Formula & System & Method & Remark & Result \\
\hline
the aqueous oxidation of the Si-Si bond of SiH(SiH3)2-SiH3 (a cluster model of silicon) by HO2⁻ & 1 further explicit water, etchant at 1 mol/L, multistep oxidation & r²SCAN-D4/SMD//B3LYP-D4 & this method missed its lab check; the change with temperature is unreliable; with so few waters the barrier may be far off & base-10 logarithm of the per-bond Eyring rate in s⁻¹ at 80 °C and an etchant concentration of 1 mol L⁻¹ 7.5 \\
aqueous cleavage of the Si-Si bond of SiH(OSiH3)2-SiH3 (a cluster model of silicon's native oxide) by OH⁻ with N(CH3)4⁺ & explicit solvation by 3 extra waters, 1 molar etchant in preassociated form, associative channel & LC-ωPBE-D3(BJ)/SMD//B3LYP-D4 & this method missed its lab check; the change with temperature is unreliable & log10 of the Eyring rate constant per bond (s⁻¹) at 80 °C and 1 M preassociated etchant 6.5 \\
Ge-Si bond oxidation in an aqueous medium with HO2⁻ as the oxidant (SiGe represented by a GeH2(SiH3)-SiH3 cluster) & 4 additional explicit water molecules, 1 M etchant, stepwise oxidation & LC-ωPBE-D3(BJ)/SMD//B3LYP-D4 & this method missed its lab check; the change with temperature is unreliable; ωB97M-V's barriers for Ge and SiGe are far above those from measured etch rates & base-10 logarithm of the per-bond Eyring rate in s⁻¹ at 80 °C and an etchant concentration of 1 mol L⁻¹ 0.5 \\
wet-chemical oxidation of the Si-Ge bond of the SiGe model cluster SiH3-GeH3 by AcOOH with HF in water & one-step oxidation mechanism, with 3 additional explicit waters, etchant as a preformed complex at 1 M & PBE0-D3(BJ)/SMD//B3LYP-D4 & this method missed its lab check; the change with temperature is unreliable; ωB97M-V's barriers for Ge and SiGe are far above those from measured etch rates & log10 of the Eyring rate constant per bond (s⁻¹) at 80 °C and 1 M preassociated etchant -3.8 \\